Simulation summary

* W2TeS3 in No. 6: DD-r2SCANH with spin-orbit coupling DD-r²SCANH direct–fundamental gap difference Eg,dir − Eg 0.40 eV
* MgZnTe2 in No. 122: MPB, on r2SCAN with the gap of HSE06 smallest distance between the centers of two waveguides for 633 nm light 665 nm
* CsTaW2N6 in No. 141: r²SCAN mean atomic volume 24.2 Å³ per atom
* CdAsP in No. 24, temperature: 300: Boltzmann equation in PET-MAD, on a structure that the potential relaxed and DFT didn't wave-like tunneling fraction of κL at 300 K from the Boltzmann transport equation with a machine learning potential 1.99 %, Γ_4ph/Γ_total of heat-carrying modes (300 K, BTE, ML potential) 6.7 %, phonon mean free path at 50% cumulative lattice thermal conductivity at 300 K (BTE, machine-learning potential) 50.8 nm, BTE-calculated a-axis lattice thermal conductivity κL at T = 300 K using a machine learning potential (MLP) 2.75 W/m-K, MLIP-based phonon thermal conductivity in the b direction at 300 K from Boltzmann transport theory 3.22 W/m-K, c-axis lattice thermal conductivity at 300 K from the Boltzmann transport equation with a machine-learned potential 4.86 W/m-K
* Ge4SbAs7 in No. 26: r2SCAN+rVV10 bulk elastic modulus 27 GPa
* Ni6Fe3S8 in No. 166: r²SCAN modulus of elasticity in shear 40 GPa, Young's modulus 104 GPa
* TaW in Imma: r²SCAN bulk elastic modulus 255 GPa
* Bi2O(SeO4)2 in No. 12: HSE theoretical energy gap 4.48 eV
* TlCu2SbS4 in No. 152: HSE mean atomic volume 23.2 Å³ per atom
* SnGeTe2 in No. 160, temperature: 300: r²SCAN largest eigenvalue of κ_lat (r2SCAN, phonon BTE, T = 300 K) 1.74 W/m-K, isotopically pure average lattice thermal conductivity at 300 K (r2SCAN, BTE) 1.48 W/m-K, r2SCAN BTE 4ph share of heat-carrying phonon scattering at T = 300 K 17.3 %, mean free path above which phonons carry half of the heat at 300 K (Boltzmann transport, r²SCAN) 6.6 nm, lattice thermal conductivity along the a axis at 300 K from the Boltzmann transport equation with r2SCAN 1.74 W/m-K, lattice thermal conductivity along the b axis at 300 K (BTE, r2SCAN) 1.74 W/m-K
* TaVO4 in No. 109: r2SCAN+U (remark: without scattering by spins) κL along a at 300 K (BTE, r2SCAN+U) 11.53 W/m-K, r2SCAN+U phonon thermal conductivity in the b direction at 300 K from the Boltzmann transport equation 11.53 W/m-K, κph ∥ c (300 K, BTE, r2SCAN with Hubbard U) 10.98 W/m-K, phonon thermal conductivity κph in the direction where it is highest, from the Boltzmann equation with r2SCAN+U at 300 K 11.53 W/m-K, directionally averaged isotopically pure lattice thermal conductivity κ_lat at 300 K from the Boltzmann transport equation with r²SCAN+U 11.35 W/m-K
* SiOS in I-43m: r²SCAN mean atomic volume 24.7 Å³ per atom